Simulation summary

r²SCAN+rVV10 on rescaled rev-vdW-DF2 geometries run on near-surface diffusion of N away from the bulk in Al/Rh-terminated RhAl(110), 4 N* per cell, areal density 5.3 nm⁻², weakest-binding N emerging from its minimum-energy site ≤ 2.15 Å deep to its minimum-energy surface site, other N* staying adsorbed (remark: not checked against measurements; the highest saddle may be that of a move along the surface; not the effective barrier, as the route passes a lower minimum that would trap the atom) finished: saddle-point energy relative to the initial site, ZPE not included = 0.63 eV
RPBE on rescaled rev-vdW-DF2 geometries run on outward diffusion of F at the N-terminated ε-TaN(10-11) surface, the most weakly bound atom of an adsorbed layer of 4.8 F atoms/nm² (4 per cell), with the others left on the surface, from its most stable site up to 2.15 Å deep to that on the surface (remark: not checked against measurements; metastable, as a structure with a displaced host atom lies lower; the saddle leads to a state with a displaced host atom; not the effective barrier, as the route passes a lower minimum that would trap the atom) finished: saddle-point energy relative to the initial site, ZPE not included = 0.21 eV
rev-vdW-DF2 run on diffusion of subsurface Si toward the Rh(111) surface, 1.8 silicon atoms per square nanometre, from its most stable site 2.15 to 4.3 Å down to its most stable site on the surface (remark: not checked against measurements; metastable, as a structure with a displaced host atom lies lower; the saddle leads to a state with a displaced host atom; not the effective barrier, as the route passes a lower minimum that would trap the atom) finished: saddle-point energy relative to the initial site, ZPE not included = 0.34 eV
RPBE on rescaled rev-vdW-DF2 geometries run on migration of the O atom deeper into Mo3Si at its Si-terminated (110) surface, O coverage 10.3 nm⁻² (7 per cell), least strongly bound atom, lowest-energy subsurface site at depth ≤ 2.15 Å → lowest-energy site at depth 2.15–4.3 Å, others stay on the surface (remark: not checked against measurements; metastable, as a structure with another adatom moved lies over 1 eV lower; not the effective barrier, as the route passes a lower minimum that would trap the atom) finished: saddle-point energy relative to the initial site, ZPE not included = 1.47 eV
BEEF-vdW on rescaled rev-vdW-DF2 geometries run on migration of the Cl atom deeper into TaSi2 at its Si-terminated (10-12) surface, 1.0 Cl atoms/nm², from the lowest-energy site within 2.15 Å below the surface to the lowest-energy site at a depth of 2.15–4.3 Å (remark: not checked against measurements; a host atom moved far off its site; metastable, as a structure with a displaced host atom lies over 1 eV lower; the saddle leads to a state with a displaced host atom; not the effective barrier, as the route passes a lower minimum that would trap the atom) finished: saddle-point energy relative to the initial site, ZPE not included = 1.43 eV
rev-vdW-DF2 run on near-surface diffusion of Cl away from the bulk in Co/Si-terminated CoSi(100), 1.3 chlorine atoms per square nanometre, from its most stable site 2.15 to 4.3 Å down to its most stable site on the surface (remark: not checked against measurements; metastable, as a structure with a displaced host atom lies over 1 eV lower; a lower route may have been missed; the saddle leads to a state with a displaced host atom; not the effective barrier, as the route passes a lower minimum that would trap the atom) finished: saddle-point energy relative to the initial site, ZPE not included = 0.07 eV
rev-vdW-DF2 run on O migration toward the Al-terminated (110) face of Al3Ti from below, 4 O* per cell, areal density 5.7 nm⁻², weakest-binding O emerging from its minimum-energy site ≤ 2.15 Å deep to its minimum-energy surface site, other O* staying adsorbed (remark: not checked against measurements; a lower minimum on the inner side makes the barrier from there higher; the highest saddle may be that of a move along the surface; the saddle leads to a state with another adatom moved; not the effective barrier, as the route passes a lower minimum that would trap the atom) finished: saddle-point energy relative to the initial site, ZPE not included = 0.32 eV
r²SCAN+rVV10 on rescaled rev-vdW-DF2 geometries run on P migration toward the Si-terminated (111) face of CoSi2 from below, 2.0 P/nm², most stable site at 2.58–5.16 Å depth → most stable site at depth ≤ 2.58 Å (remark: not checked against measurements; the thin clean slab is slightly more stable with its upper planes slid; metastable, as a structure with a displaced host atom lies over 1 eV lower; a whole plane shifted sideways, so it may depend on the slab's size; the saddle leads to a state with a displaced host atom; not the effective barrier, as the route passes a lower minimum that would trap the atom) finished: saddle-point energy relative to the initial site, ZPE not included = 0.62 eV
rev-vdW-DF2 run on Si diffusing outward at the Ni(100) surface in the ferromagnetic state, 1.8 silicon atoms per square nanometre, from its most stable site 2.15 to 4.3 Å down to its most stable site on the surface (remark: not checked against measurements; metastable, as a structure with a displaced host atom lies over 1 eV lower; the saddle leads to a state with a displaced host atom; not the effective barrier, as the route passes a lower minimum that would trap the atom) finished: saddle-point energy relative to the initial site, ZPE not included = 0.12 eV
rev-vdW-DF2 run on inward diffusion of N at the Si/Ti-terminated Ti5Si3(0001) surface, the most weakly bound atom of an adsorbed layer of 10.4 N atoms/nm² (5 per cell), with the others left on the surface, from its most stable site on the surface to that up to 2.15 Å deep (remark: not checked against measurements; metastable, as a structure with one of the layer's atoms under the surface lies lower; the highest saddle may be that of a move along the surface; not the effective barrier, as the route passes a lower minimum that would trap the atom) finished: saddle-point energy relative to the initial site, ZPE not included = 0.03 eV
RPBE on rescaled rev-vdW-DF2 geometries run on outward diffusion of P at the Si-terminated ZrSi2(021) surface, axes c < a < b, 1.6 P atoms/nm², from its most stable site up to 2.58 Å deep to that on the surface (remark: not checked against measurements; a whole plane shifted sideways, so it may depend on the slab's size; metastable, as a structure with a displaced host atom lies over 1 eV lower; the saddle leads to a state with a displaced host atom; not the effective barrier, as the route passes a lower minimum that would trap the atom) finished: saddle-point energy relative to the initial site, ZPE not included = 0.40 eV
RPBE on rescaled rev-vdW-DF2 geometries run on near-surface diffusion of S away from the bulk in Al/Co-terminated CoAl(110), 1.5 sulfur atoms per square nanometre, from its most stable site 2.15 to 4.3 Å down to its most stable site on the surface (remark: not checked against measurements; magnetic, but relaxed without spin; metastable, as a structure with a displaced host atom lies lower; the saddle leads to a state with a displaced host atom; not the effective barrier, as the route passes a lower minimum that would trap the atom) finished: saddle-point energy relative to the initial site, ZPE not included = 1.19 eV